When Ag₂CaSSe₃Si (Cm, #8) is calculated with DFT (PBEsol) (remark: without LO-TO splitting), the highest Γ-point phonon frequency is 486 cm⁻¹.

When Ba₂GaNbO₆ (P4/mmm, #123) (-0.8% axial strain in the [100] direction) is calculated with DFT (PBEsol) (remark: without LO-TO splitting), the highest Γ-point phonon frequency is 685 cm⁻¹.

When C15 Co₂Zr is calculated with DFT (PBEsol) (remark: without LO-TO splitting), the highest Γ-point phonon frequency is 313 cm⁻¹.

We ran SevenNet-0 (machine-learned potential) on BiSbSc₂Ti₂ (I4mm, #107) (remark: without LO-TO splitting) and found that its highest Γ-point phonon frequency is 198 cm⁻¹.

We ran PET-OMat-S (machine-learned potential) on SrGd2NiO5 (Immm) (remark: without LO-TO splitting) and found that its highest Γ-point phonon frequency is 758 cm⁻¹.

When Cr₂NiO₆Sn (R3, #146) is calculated with SevenNet-0 (machine-learned potential) (remark: without LO-TO splitting), the highest Γ-point phonon frequency is 602 cm⁻¹.

When Pd₂Si (Fm-3m, #225) is calculated with DFT-LDA (remark: without LO-TO splitting), the highest Γ-point phonon frequency is 338 cm⁻¹.

When C₂GaW₃ (P6₃/mmc, #194) is calculated with HSE06 hybrid DFT (remark: without LO-TO splitting), the highest Γ-point phonon frequency is 676 cm⁻¹.

When LiAg2TaSe4 (I-4) is calculated with PET-MAD-S 1.6 (machine-learned potential) (remark: without LO-TO splitting), the highest Γ-point phonon frequency is 299 cm⁻¹.

We ran PET-MAD-S 1.6 (machine-learned potential) on MgPd₅Zn₂ (I4/mmm, #139) (remark: without LO-TO splitting) and found that its highest Γ-point phonon frequency is 251 cm⁻¹.

When CdFeMn (Pnma, #62) is calculated with SevenNet-l3i5 (machine-learned potential) (remark: without LO-TO splitting), the highest Γ-point phonon frequency is 240 cm⁻¹.

We ran SevenNet-l3i5 (machine-learned potential) on O₄TaTi (P2/c, #13) (remark: without LO-TO splitting) and found that its highest Γ-point phonon frequency is 686 cm⁻¹.

We ran PET-OMat-S (machine-learned potential) on Bi₄Cd₂PbSi (I-42m, #121) (remark: without LO-TO splitting) and found that its highest Γ-point phonon frequency is 282 cm⁻¹.

We ran r2SCAN meta-GGA on Ca₂LaPb₃PdPt₂ (Amm2, #38) (remark: without LO-TO splitting) and found that its highest Γ-point phonon frequency is 182 cm⁻¹.

We ran PET-OMat-S (machine-learned potential) on Co₄CuSe₈ (F-43m, #216) (remark: without LO-TO splitting) and found that its highest Γ-point phonon frequency is 257 cm⁻¹.

When Hf₄RhZr (P4/mmm, #123) is calculated with DFT (PBEsol) (remark: without LO-TO splitting), the highest Γ-point phonon frequency is 162 cm⁻¹.